First-principles data

AlCd6Ga7Pt2Sr4 (#121)
functional: r2SCAN
remark: doubtful: the cell and its end members may not have kept one structure
energy of mixing from Sr2PtCd3Ga4 and Sr2PtCd3Al4 in the P-4m2 structure: 5.259 meV/atom